DFT results

With r²SCAN+U, we obtain for Mn6CrO7 (P-4m2) a theoretical direct band gap of 1.34 eV.

With DFT-r2SCAN, we obtain for BaCuGaP2 (Cccm) a theoretical direct band gap of 0.41 eV.

With DFT-r2SCAN, we obtain for FeGa3 (P42/mnm) a theoretical direct band gap of 0.89 eV.

With r²SCAN+U, we obtain for Ni7Fe22O40 (P2) a theoretical direct band gap of 1.85 eV.

With DFT-HSE06, we obtain for LiHfNiAl (F-43m) a theoretical direct band gap of 1.62 eV and a theoretical electronic band gap Eg with SOC included of 1.00 eV.

Calculations on Ra2BaIrO6 (I4/m) with DFT-HSE06 yield a theoretical direct band gap of 1.93 eV.

With DFT-HSE06, we obtain for CuO (C2/c) a theoretical direct band gap of 2.91 eV, a ρ of 6.79 g cm⁻³ and a formation energy ΔEcp relative to the most competing phases of 86 meV atom⁻¹. Measurements on CuO (monoclinic, C2/c) find a density of 6.4 g/cm³ (298 K).

Calculations on defect chalcopyrite ZnGa2Te4 with DFT-HSE06 yield a theoretical direct band gap of 1.99 eV and a theoretical electronic band gap Eg with SOC included of 1.50 eV. In experiments on ZnGa2Te4 (I-4), the band gap is 1.35 eV (defect chalcopyrite, 298 K, structure assignment uncertain) and the band gap is 1.35 eV (defect chalcopyrite, 298 K).